First-principles data

Q: What does rSCAN give for a neutral missing germanium atom (site 2 of 2) in alpha-germanium nitride (in the nitrogen-rich limit, using a cell of 28 atoms) (remark: doubtful: it includes the strain energy of another functional's geometry)?
A: The formation energy is 8.9 eV.

Q: What does LDA give for a neutral missing nitrogen atom (next to 3 Al and 1 Ga) in Ga₂AlN₃ (P6₃mc) (36-atom cell, chemical potentials of the pure elements) (remark: doubtful: it includes the strain energy of another functional's geometry)?
A: The formation energy is 5.8 eV.

Q: What does PET-OMat-S (machine-learned potential) give for neutral antisite manganese on the mercury sublattice in CsCl-type MnHg (Pm3̄m) (in the mercury-rich limit, using a cell of 32 atoms) (remark: doubtful)?
A: The formation energy is 0.1 eV.

Q: What does WC give for a neutral missing silicon atom (site 2 of 4) in TaW₃Si₈ (C2/m) (36-atom cell, chemical potentials of the pure elements) (remark: doubtful: it includes the strain energy of another functional's geometry)?
A: The formation energy is 3.1 eV.

Q: What does SevenNet-0 (machine-learned potential) give for a neutral In vacancy in InSb (P3m1) (36-atom cell, In-rich)?
A: The formation energy is 1.2 eV.

Q: What does PET-MAD-S 1.6 (machine-learned potential) give for a neutral missing germanium atom (site 5 of 6) in Ge₃Si (P3m1) (in the germanium-rich limit, using a cell of 32 atoms)?
A: The formation energy is 2.6 eV.

Task: estimate the PBE+D3 result for a neutral missing silicon atom (site 1 of 2) in GeSi₅N₈ (I4̄) (28-atom cell, chemical potentials of the pure elements) (remark: doubtful: it includes the strain energy of another functional's geometry).
Answer: formation energy 10.3 eV

Q: What does r2SCAN give for the neutral carbon self-interstitial in C₅Si (P3m1) (+0.75% equibiaxial strain in (0001) ∥ cubic {111}, supercell size: 54 atoms, μ at the Si-rich limit) (remark: doubtful: it includes the strain energy of another functional's geometry)?
A: The formation energy is 5.1 eV.

Q: What does PET-OMat-S+D3(BJ) (machine-learned potential) give for a neutral missing silicon atom in TiSiC₂ (P3m1) (36-atom cell, chemical potentials of the pure elements)?
A: The formation energy is 4.4 eV.

Q: What does MACE-MPA-0 (machine-learned potential) give for a neutral missing aluminum atom (site 1 of 3) in WAl₅ (P6₃22) (in the tungsten-rich limit, using a cell of 48 atoms)?
A: The formation energy is 1.3 eV.

Task: estimate the PBEsol result for a neutral Ga vacancy in zinc-blende GaAs (F-43m) (32-atom cell, Ga-rich) (remark: doubtful).
Answer: formation energy 3.4 eV

Q: What does PBEsol give for a neutral interstitial nitrogen atom in Ni₂Zn₃Si (Fd3̄m) (24-atom cell, chemical potentials of the pure elements) (remark: doubtful: it includes the strain energy of another functional's geometry)?
A: The formation energy is 1.6 eV.

Q: What does LDA give for neutral antisite magnesium on the tin sublattice (site 2 of 2) in MgSn₃O₄ (I4mm) (32-atom cell, chemical potentials of the pure elements) (remark: doubtful: it includes the strain energy of another functional's geometry)?
A: The formation energy is -1.8 eV.

Q: What does PBE give for a neutral missing aluminum atom (site 4 of 8) in Al₈P₇As (R3m) (48-atom cell, chemical potentials of the pure elements)?
A: The formation energy is 5.1 eV.

Task: estimate the r²SCAN+D3(BJ) result for a neutral missing niobium atom (site 4 of 4) in Nb₆BC₃ (C2) (30-atom cell, chemical potentials of the pure elements).
Answer: formation energy 3.4 eV

Task: estimate the revTPSS result for a neutral missing iron atom in filled skutterudite LaFe₄P₁₂ (34-atom cell, chemical potentials of the pure elements) (remark: doubtful: it includes the strain energy of another functional's geometry).
Answer: formation energy 3.8 eV